DFT results

Q: What does DFT-r2SCAN give for Be6Cu7 in P4/m?
A: The magnetic moment per atom is 0.00 μB/atom.

Task: estimate the r2SCAN+U result for Ba2Pb2Mn3O10 in Cmce (remark: the magnetic order is undecided).
Answer: magnetic moment per atom 0.18 μB/atom

Q: What does DFT-r2SCAN give for MgZn7Se8 in F-43m?
A: The magnetic moment per atom is 0.00 μB/atom.

Q: What does DFT-r2SCAN give for CuK2AsS4 in Fddd?
A: The magnetic moment per atom is 0.00 μB/atom.

Task: estimate the r2SCAN+rVV10 result for orthorhombic perovskite PbCsCl3.
Answer: magnetic moment per atom 0.00 μB/atom

Q: What does r2SCAN+rVV10 give for Ca2AgBiTe4 in P2/m?
A: The magnetic moment per atom is 0.00 μB/atom.

Task: estimate the DFT-r2SCAN result for Lu2CN in P4/mmm.
Answer: magnetic moment per atom 0.00 μB/atom

Task: estimate the optB86b-vdW result for YSbTe4 in P4mm.
Answer: magnetic moment per atom 0.00 μB/atom

Task: estimate the r2SCAN+rVV10 result for PbCs2SbF in R3m.
Answer: magnetic moment per atom 0.00 μB/atom

Task: estimate the r2SCAN+U result for Ni5O8 in R-3m.
Answer: magnetic moment per atom 0.00 μB/atom

Q: What does DFT-PBEsol give for MoSc10N11 in C2/m?
A: The magnetic moment per atom is 0.00 μB/atom.

Q: What does r2SCAN+D4 give for AuSbSe in Pca21?
A: The magnetic moment per atom is 0.00 μB/atom.

Task: estimate the DFT-r2SCAN result for GaAsO4 in P21/c.
Answer: magnetic moment per atom 0.00 μB/atom

Task: estimate the DFT-r2SCAN result for Zr3BiTe2 in P-62m.
Answer: magnetic moment per atom 0.00 μB/atom

Task: estimate the DFT-r2SCAN result for MgNaBr3 in Pnma.
Answer: magnetic moment per atom 0.00 μB/atom

Q: What does r2SCAN+U give for Ti3Na2O7 in P21/m?
A: The magnetic moment per atom is 0.00 μB/atom.

Q: What does DFT-r2SCAN give for SnGe2Si in I-42d?
A: The magnetic moment per atom is 0.00 μB/atom.

Task: estimate the DFT-r2SCAN result for ScAgGeSe3 in R3m.
Answer: magnetic moment per atom 0.00 μB/atom

Task: estimate the r2SCAN+U result for V3Ti2RbO12 in R-3c.
Answer: magnetic moment per atom 0.00 μB/atom

Task: estimate the DFT-r2SCAN result for Au2BeSiTe4 in I-4.
Answer: magnetic moment per atom 0.00 μB/atom

Q: What does DFT-r2SCAN give for InTlSe2 in R3m?
A: The magnetic moment per atom is 0.00 μB/atom.

Q: What does r2SCAN+rVV10 give for TaHg2Bi2O4F4 in P21/c?
A: The magnetic moment per atom is 0.00 μB/atom.

Q: What does DFT-r2SCAN give for tetragonal MgF2?
A: The magnetic moment per atom is 0.00 μB/atom.

Q: What does DFT-r2SCAN give for GaY2SbO7 in Imma?
A: The magnetic moment per atom is 0.00 μB/atom.